Calculated properties

Formula  Space group  Case  Method  Remark  Highest Γ-point phonon frequency [cm⁻¹]
Al4CO4  Cmc21  -  CHGNet 0.3.0 (machine-learned potential)  without LO-TO splitting  786
Zn3MoO6  R3  -1% isotropic strain within the (0001) plane  DFT-PBEsol  without LO-TO splitting  785
Hf2ZrRh  P4/mmm  uniaxial ε_[110] = +1.6%, ε_⊥ = 0  DFT-PBEsol  without LO-TO splitting  184
TiSe2Cl2  P-1  on the lattice of ZrSe2Cl2  PET-OMAD-S+D3(BJ) (machine-learned potential)  without LO-TO splitting  337
Ti2WNi  P4/mmm  -  DFT-HSE06  without LO-TO splitting  317
ordered In0.75Ga0.25Sb0.25As0.75  P3m1  -  PET-OMat-S (machine-learned potential)  without LO-TO splitting  222
ordered CuAlTe1.5S0.5  C2  -  DFT-PBEsol  without LO-TO splitting  383
Sr3Bi2Se6  R-3m  -  rev-vdW-DF2  without LO-TO splitting  198